Simulation summary

DFT (r2SCAN) predicts that a N interstitial defect in Au [Fm3̄m] (at 1 bar N₂, assuming no compound formation) (remark: this method missed its lab check on heats of solution) has a log₁₀ solubility of N (N/host atomic ratio) at 100 °C of -56.3, a log₁₀ solubility of N (N/host atomic ratio) at 400 °C of -33.0 and a log₁₀ solubility of N (N/host atomic ratio) at 800 °C of -22.2.